At the DFT (PBEsol) level, Hg2SeTe in R3m shows a lowest zone-center optical phonon frequency (negative if imaginary) of 17.68 cm^-1.
According to r2SCAN meta-GGA, Cd2PbS3 in Imm2 has a lowest zone-center optical phonon frequency (negative if imaginary) of 26.88 cm^-1, a one-third of the trace of the high-frequency dielectric tensor of 5.830 and a long-wavelength refractive index n∞ averaged over polarisation directions of 2.414.
At the r2SCAN meta-GGA level, Ag3NbSe3Te in R3m shows a lowest zone-center optical phonon frequency (negative if imaginary) of 37.51 cm^-1, a one-third of the trace of the high-frequency dielectric tensor of 5.696 and a long-wavelength refractive index n∞ averaged over polarisation directions of 2.387.
According to DFT (PBEsol), MgGa2S3Se in P1 (on the lattice of CdGa2S3Se) has a lowest zone-center optical phonon frequency (negative if imaginary) of 92.61 cm^-1, a one-third of the trace of the high-frequency dielectric tensor of 5.728 and a long-wavelength refractive index n∞ averaged over polarisation directions of 2.393.
At the DFT (PBEsol) level, ZrSi4C5 in I-4 (on the lattice of TiSi4C5) shows a lowest zone-center optical phonon frequency (negative if imaginary) of 230.1 cm^-1.
At the r2SCAN meta-GGA level, Ga4In2PSb5 in P3m1 shows a lowest zone-center optical phonon frequency (negative if imaginary) of 26.83 cm^-1.
At the r2SCAN meta-GGA level, ZnCdMgO3 in Cm shows a lowest zone-center optical phonon frequency (negative if imaginary) of 88.91 cm^-1, an orientation-averaged phonon thermal conductivity at 300 K of 17.30 W/m-K and a κl,avg (300 K, no isotope scattering) of 18.08 W/m-K.
At the r2SCAN meta-GGA level, Ni3In2Bi in P6/mmm shows a lowest zone-center optical phonon frequency (negative if imaginary) of 36.36 cm^-1.